Computed values

Calculations on zincblende beryllium telluride (r2SCAN-optimized structure) with r2SCAN with independent particles and HSE06's gap, at long wavelengths yield a refractive index of 2.59 and a n_max − n_min of 0.000. As measured, it has a refractive index of 2.65 (at 589 nm).